Calculated properties

formula, space group, case, method, K vacancy formation energy with RPA correction [eV]
rhombohedral Au3K2Te3, R32, neutral K vacancy defect (VK), r2SCAN with the RPA's correction, 3.19